Computed values

Formula, System, Method, Remark, "log10 of the fractional coverage of physisorbed or chemisorbed intact molecules in equilibrium with the gas at 250 °C, not counting reactions"
amorphous SiO2 with 4.1 OH per nm², "bis(tert-butylimido)bis(dimethylamido)molybdenum adsorbed on a full inhibitor layer of acetic acid (bound by AcOH + OH* → C2H3O2* + H2O; 3.4 per nm²), less one molecule per cell,, 1.45 nm² cell, gas at 10 Pa", transition-state theory on r2SCAN+rVV10, not checked against measurements; one patch of a glass that a learned potential made; the slab has a lower form; with estimated vibrations, -7.5